DFT results

At the r2SCAN+rVV10 level, YCBr (space group C2/m) shows a V/N of 21.4 Å^3/atom.

At the rev-vdW-DF2 level, LiHCl₂ (space group P6₃/mmc) shows a density of 1.70 g/cm^3 and a signed distance to the hull of all other phases (positive above) of 205 meV/atom.